DFT results

Compound & Symmetry & System & Theory & Result & lab value \\
\hline
Ca$_{3}$LaFe$_{4}$C$_{4}$ & I4mm, tetragonal & (100) biaxial strain, ε = -1.5% & hybrid DFT (HSE06) & lowest optical phonon at the zone centre (negative if imaginary) 89.52 cm⁻¹ & - \\
InSn & P4/mmm, tetragonal & uniaxial [100] strain of -1% & DFT (r2SCAN) & calculated band gap 0.00 eV & unstrained InSn (phase not stated): band gap = 0 eV (a metal, no gap) \\